Simulation summary

compound, symmetry, case, method, remark, mean electron mass [m_e]
YBiO2Se, Cmcm, -, LDA, -, 0.53
CdHgZnSe3, Cm, -, r2SCAN+SOC, -, 0.06
Zn2Sn2P2BiSb, P1, -, HSE06, -, 0.05
Ba3Mg5ZnSb6, P31m, -, r²SCAN, -, 0.33
MgNbRuAl, F-43m, -, GGA-PBEsol, -, 0.28
YNbO4, I41/amd, -, r²SCAN, -, 1.03
Sc2InGa2N5, C2/m, -, GGA-PBEsol, doubtful, 0.53
Ba2CaB2Se5S, P1, -, r²SCAN, doubtful, 0.91
Cd2ZnSeTe2, Cm, -, r²SCAN, -, 0.10
Ca2CdO3, Immm, -, LDA, -, 0.33
MgPSe3, R-3, "2D sheet, 2 monolayers", r2SCAN+rVV10, -, 0.42
Ca4Bi2AsPO12, Cm, -, r²SCAN, -, 0.89
Cs2AlF5, P4/mmm, -, r²SCAN, -, 0.66
ScNbO4, Cmcm, -, GGA-PBEsol, -, 0.84
Rb2Na4AsP, Pmm2, -, HSE12s, -, 0.13
Al4PAsSb2, P3m1, -, EV93, -, 0.25
MgBiO3, R-3, -, HSE06, -, 0.62
Bi2Sb4O8BrCl, I4/mmm, -, TPSS, -, 0.28
In4AlP4Sb, Imm2, -, r²SCAN, -, 0.09
RuTlF6, R-3m, -, SCAN+rVV10, -, 2.99
LaCrCl5F, I4mm, -, r²SCAN, doubtful, 1.04
Fr3Cu2AgSb2, C2/m, -, N12, doubtful, 0.20
ordered Si0.5Ge0.5O2, C222_1, -, GGA-PBEsol, -, 0.52
NaAgTa2N4, I-4, -, vdW-DF3-opt1, -, 0.72